Simulation summary

We ran r2SCAN+rVV10 on SiH₂I₂ on α-cristobalite SiO₂(101) with 4.9 F/nm² (coverage 0.61 per nm², intact) and found that its total Bader charge summed over the adsorbate atoms, net of nuclear charge is 0.06 e and its VL shift upon adsorption is -0.13 eV.
We ran rev-vdW-DF2 on IrCl3 adsorbed on Si-terminated IrSi(011) (axes b < a < c) precovered with 7.6 CH3 per nm² (1.57 nm² cell) (remark: the layer rearranges into a higher form than its reference, and a lower one may exist; it may split as it lands) and found that its q_Bader(ads) is -1.80 e, its ΔΦ (after minus before adsorption) is 0.79 eV and its top harmonic vibrational frequency of the adsorbed species is 300 1/cm.
We ran rev-vdW-DF2 on IrCp adsorbed on Ir(100) and found that its q_Bader(ads) is 0.28 e, its ΔWF on adsorption, 1.19 nm² per adsorbate is -1.14 eV and its top harmonic vibrational frequency of the adsorbed species is 3164 1/cm.
When CH₃CH(CH₂)CH₃ adsorbate on Al/Cu-terminated η2-CuAl(001) slab (axes b < c < a) is calculated with rev-vdW-DF2, the q_Bader(ads) is -0.75 e, the ΔWF on adsorption, 1.23 nm² per adsorbate is -0.04 eV and the top harmonic vibrational frequency of the adsorbed species is 2994 1/cm.
We ran r2SCAN+rVV10 on Ti(NMe2)4 adsorbed on Si(111), with one Cl on each top Si atom (coverage 0.87 per nm², intact) (remark: the gap nearly closes, so it's sensitive to the cell and method) and found that its total Bader charge summed over the adsorbate atoms, net of nuclear charge is 0.03 e and its VL shift upon adsorption is -0.11 eV.
When OOH adsorbed on Ru(0001) precovered with 5.9 Cl per nm² (1.02 nm² cell) is calculated with rev-vdW-DF2 (remark: an adsorbed state may be short-lived), the q_Bader(ads) is -0.56 e, the ΔΦ (after minus before adsorption) is 0.23 eV and the top harmonic vibrational frequency of the adsorbed species is 3319 1/cm.
When SiHBr2 adsorbed on Mo/Si-terminated tetragonal MoSi2(110) is calculated with rev-vdW-DF2 (remark: some starts fell apart, so it may be short-lived), the q_Bader(ads) is -0.56 e, the ΔWF on adsorption, 1.25 nm² per adsorbate is 0.25 eV and the top harmonic vibrational frequency of the adsorbed species is 2058 1/cm.
When atomic nitrogen adsorbed on the Mo(110) surface with 2.3 preadsorbed acetylacetonate ligands per nm² (1.75 nm² cell, acac: acetylacetonate) is calculated with rev-vdW-DF2 (remark: the layer has a lower arrangement that the search missed), the q_Bader(ads) is -1.23 e, the ΔΦ (after minus before adsorption) is -0.02 eV and the top harmonic vibrational frequency of the adsorbed species is 535 1/cm.